At the r²SCAN level, NbHf3C4 (Pmmm) (remark: without LO-TO splitting) shows a highest zone-center phonon frequency of 685 cm⁻¹.